Computed values

r2SCAN, harmonic predicts that LaHSiO3 (space group P-62c) has a frequency of the lowest-lying optic mode at the Brillouin-zone centre (r²SCAN, imaginary taken as negative) of 62 1/cm, a r2SCAN frequency of the highest-lying Γ phonon before the LO-TO correction of 1155 1/cm, a DFT (r2SCAN) frequency of the lowest-lying period-doubling lattice mode (imaginary taken as negative) of 45 1/cm, a r²SCAN minimum phonon frequency (negative if imaginary, otherwise set to 0) of 0 1/cm, an upper limit of the r2SCAN phonon spectrum of 1208 1/cm and an average phonon frequency (r2SCAN) of 519 1/cm.
r2SCAN, harmonic gives TiNb3N4 (space group Pm-3m) a frequency of the lowest-lying optic mode at the Brillouin-zone centre (r²SCAN, imaginary taken as negative) of -199 1/cm, a r2SCAN frequency of the highest-lying Γ phonon before the LO-TO correction of 495 1/cm, a DFT (r2SCAN) frequency of the lowest-lying period-doubling lattice mode (imaginary taken as negative) of -120 1/cm, a r²SCAN minimum phonon frequency (negative if imaginary, otherwise set to 0) of -199 1/cm and an upper limit of the r2SCAN phonon spectrum of 607 1/cm.